Computed values

Within LDA, anatase TiO2:V,Li (3 V and 1 Li at Ti sites, 16-formula-unit cell) (most stable configuration found, cell and ions fully relaxed, P1 symmetry, ideal anatase axes (a ≤ b), single-domain response at fixed strain, T = 0 K) (remark: the same calculation in r2SCAN+rVV10 missed its lab check; the cell is polar, so this may be a frozen ferroelectric's response) is found to have a dielectric constant along b between fields of ±1 MV/cm of 55.2, an induced polarisation along the b axis at 1 MV/cm, in the stiffer sense of 4.79 μC/cm2, a volumetric capacitive energy density at 1 MV cm⁻¹ along b, for the field sign giving the smaller induced polarization of 2.32 J/cm³, an induced polarisation along the b axis at 1 MV/cm (softer polarity) of 4.80 μC/cm2 and a stored energy density ∫E dP from 0 to 1 MV/cm along b, on the softer side of the P–E curve of 2.33 J/cm³.

perovskite SrZrO3 with 1 Mg substituting for Zr and 1 O vacancy per 8 formula units (minimum-energy configuration among those sampled, fully optimized, P1 symmetry, a ≤ b ≤ c in pseudocubic notation, monodomain, clamped-cell response at 0 K) was studied in LDA (remark: not checked against measurements), where its dielectric constant along a between fields of ±1 MV/cm equals 31.3, its a-axis polarisation induced by a field of 1 MV/cm in the less polarisable sense equals 2.67 μC/cm2, its capacitive energy density at an a-axis electric field of 1 MV/cm with the stiffer polarity equals 1.33 J/cm³, its induced polarization along the a axis at 1 MV/cm for the softer field polarity equals 2.70 μC/cm2 and its stored energy density ∫E dP from 0 to 1 MV/cm along a, in the softer sense equals 1.35 J/cm³.

Within LDA, layered perovskite Sr5Ti4O13 (Ruddlesden-Popper type) with Pb occupying 4 of the Sr sites in every 2 formula units (most stable configuration found, fully relaxed (zero stress), space group P-1, RP cell axes ordered a ≤ b, single domain, clamped, 0 K) (remark: the same calculation in r2SCAN+rVV10 missed its lab check) is found to have a dielectric constant along a between fields of ±1 MV/cm of 136, an induced polarization along the a axis at E = 1 MV/cm of 12.00 μC/cm2 and a Wst (1 MV/cm, E ∥ a) of 5.20 J/cm³.

Within r²SCAN+rVV10 with PBEsol's Born charges and ε∞, the perovskite polymorph of KTaO3 ((110) film at +2% biaxial strain, space group Cmm2, pseudocubic axes a ≤ b, single domain at 0 K and fixed strain) (remark: this method missed its lab check; the cell is polar, so this may be a frozen ferroelectric's response; the soft mode is very sensitive to the pseudopotentials) is found to have a secant permittivity along the film normal between ±1 MV/cm of 126, an induced out-of-plane polarisation at a field of 1 MV/cm of 11.09 μC/cm2 and a stored energy density at an out-of-plane field of 1 MV/cm of 4.85 J/cm³.

perovskite-type CaTiO3 in which lead replaces 6 of the calcium atoms in 8 formula units (one quasi-random cell, stress-free, space group Pmm2, pseudocubic axes a ≤ b ≤ c, single domain at 0 K and fixed strain) was studied in LDA (remark: the same calculation in r2SCAN+rVV10 missed its lab check; functionals give different forms of the perovskite cell; the cell is polar, so this may be a frozen ferroelectric's response; one mode may be slightly unstable; r2SCAN+rVV10 overestimates undoped CaTiO3's permittivity), where its dielectric constant along a between fields of ±1 MV/cm equals 92.6, its induced polarization along the a axis at E = 1 MV/cm equals 8.11 μC/cm2 and its Wst (1 MV/cm, E ∥ a) equals 4.01 J/cm³.

rs-MgO (16-f.u. supercell, 4 Mg replaced with Cd) (one SQS supercell relaxed to zero stress, P1 symmetry, apc ≤ bpc ≤ cpc, monodomain, fixed-strain response at T = 0 K) was studied in GGA-PBEsol (remark: not checked against measurements; r2SCAN+rVV10 misses the rise in permittivity seen in real (Be,Mg)O films), where its large-signal εr (E ∥ c, ±1 MV/cm) equals 15.8, its induced polarisation along the c axis at 1 MV/cm equals 1.31 μC/cm2 and its Wst (1 MV/cm, E ∥ c) equals 0.66 J/cm³.

Within GGA-PBEsol, perovskite SrZrO3 with 1 Bi for Sr and 1 Na for Sr in 8 formula units (lowest arrangement found, stress-free, space group P1, pseudocubic axes a ≤ b ≤ c, single domain at 0 K and fixed strain) (remark: not checked against measurements; functionals give different space groups; seems to include a switch that may be irreversible; the cell is polar, so this may be a frozen ferroelectric's response) is found to have a large-signal εr (E ∥ c, ±1 MV/cm) of 124, an induced polarization at 1 MV/cm in the stiffer direction along the c axis of 4.29 μC/cm2, a stored energy per unit volume at 1 MV/cm applied along c in the stiffer sense of 2.06 J/cm³, a ΔPc at 1 MV/cm (E ∥ c, softer sense) of 17.49 μC/cm2 and an energy storage density at 1 MV/cm in the softer direction along the c axis of 2.23 J/cm³.

Within LDA, Ba4Hf3O10 in the Ruddlesden-Popper structure ((001) film at +2% biaxial strain, space group Cmce, the ideal Ruddlesden-Popper cell's axes a ≤ b, single domain at 0 K and fixed strain) (remark: not checked against measurements; functionals give different space groups) is found to have a secant permittivity along the film normal between ±1 MV/cm of 22.2, an induced out-of-plane polarisation at a field of 1 MV/cm of 1.88 μC/cm2 and a stored energy density at an out-of-plane field of 1 MV/cm of 0.94 J/cm³.